CH<sub>3</sub>CH<sub>2</sub>OH* → CH<sub>3</sub>CH<sub>2</sub>O* + H*, Ru(0001), 3.1 Me-amd nm⁻² precoverage, 1.59 nm² cell, Me-amd: N,N'-dimethylacetamidinate by r²SCAN+rVV10//rev-vdW-DF2 (remark: the same calculation in rev-vdW-DF2 missed its lab check on clean surfaces' barriers; any barrier to entering the layer is left out) -> E<sub>TS</sub> − E(gas-phase reactant) 0.06 eV